Simulation summary

formula & space group & case & method & remark & Curie-Weiss temperature by the fit to orders [K] \\
\hline
Mg4CoFe10O20 & I41/a & transition: Curie & r2SCAN+U fit to orders & from a doubtful fit & -41 \\
Fe₂O₅P & C2/c, #15 & transition: Néel & r2SCAN+U fit to orders & - & 120 \\